First-principles data

With PBEsol ΔSCF on r2SCAN geometries, we obtain for Au at an interstitial site in beta-silicon nitride (charge -1, atom: N with 3 Si at 1.72 to 1.77 Å, 4.4 Å from the defect) (remark: such values missed their lab check) a N 1s core-level shift relative to the same site in the perfect crystal of -0.55 eV and a N 1s binding energy minus its site-averaged value in the defect-free lattice of -0.84 eV.